{"formula": "cubic MgBa2SbO6", "sg": "Fm-3m", "case": "Mn dopant on a Sb site, on 1 of 4 sublattice sites", "xc": "DFT (r2SCAN)", "a [angstrom]": 8.140, "average bond length at the dopant site (6 nearest neighbors) [angstrom]": 1.869, "volumetric strain based on volume per atom [%]": -1.964}
{"formula": "orthorhombic Sn2AuPdSr", "sg": "Cmme", "case": "Sb dopant on a Sn site (4-fold site), on 1 of 12 sublattice sites", "xc": "DFT (r2SCAN)", "a [angstrom]": 6.670, "lattice parameter b [angstrom]": 6.665, "cell length c [angstrom]": 10.85, "average bond length at the dopant site (4 nearest neighbors) [angstrom]": 2.701, "volumetric strain based on volume per atom [%]": 0.208}